Computed values

Crystal	Space group	System	Theory	Remark	Result	observed
TaS2	-	sheet, +2% biaxial strain in its plane	LDA+SOC	-	computed E<sub>gap</sub> 0.00 eV	-
tetragonal PbTiO3	P4mm	-1% biaxial strain in the (110) plane	PBEsol	without LO-TO splitting	highest-frequency Γ mode without LO–TO splitting 640 cm⁻¹	unstrained PbTiO3 (tetragonal, P4mm): highest zone-centre phonon 794 cm⁻¹ (single crystal, A1(LO3) mode, Raman)